First-principles data

monoclinic SnPb5S3Te2Se in Cm by WC (remark: doubtful: it includes the strain energy of another functional's geometry) => energy of mixing from SnPb5S3Te3 and SnPb5S3Se3 in the Cm structure -6.251 meV/atom
tetragonal Zr4AgZn in P4/mmm, (110) face, 9.2 Å slab by r2SCAN => density of states within about 0.2 eV of the Fermi level 1.085 states/eV per atom